DFT results

We ran HSE06 on r²SCAN geometries on an In atom (bonded to 5 O; 3.28 Å from the defect) at interstitial H (charge -1; as a hydroxyl; nearest metals In at 2.6 Å, Ga at 2.6 Å, Ga at 3.1 Å, In at 3.3 Å and Ga at 3.4 Å) in a-InGaZnO<sub>4</sub> at a low density of 5.53 g/cm³ (remark: such values missed their lab check, which had only other elements; a learned potential made the glass; metals trap two of the electrons, and in HSE06 such forms are almost never as stable as charge +1) and found that its ¹¹⁵In quadrupolar coupling constant C_Q is 345 MHz.